{"formula": "InGaZnO4 in a low-density amorphous state at 4.75 g/cm³", "case": "In atom (neighbours O at 2.09, 2.09, 2.12, 2.13 and 2.23 Å; nearest metal Ga at 2.98 Å; 2.83 Å from the defect) at interstitial H (charge 0; as H on metal; nearest metals Zn at 1.7 Å, In at 2.6 Å, In at 2.8 Å, In at 3.0 Å and Ga at 3.2 Å)", "xc": "LAK on r²SCAN geometries", "remark": "a learned potential made the glass; the structure isn't a minimum in HSE06; the isotropic part lacks core polarization; this form is never the stable one in HSE06", "¹¹⁵In isotropic hyperfine coupling constant [MHz]": -38.9, "¹¹⁵In hyperfine coupling tensor principal component (smallest in magnitude) [MHz]": -36.9, "intermediate-magnitude principal value of the ¹¹⁵In hyperfine tensor [MHz]": -38.7, "¹¹⁵In HFCC (largest-magnitude principal component) [MHz]": -41.1}